Crystal & System & Method & Closest bonding distance of adsorbate N to surface Ir [Å] \\
\hline
MeNH2 adsorbed on bare Ir(111) & coverage 0.98 per nm², intact & rev-vdW-DF2 & 2.16 \\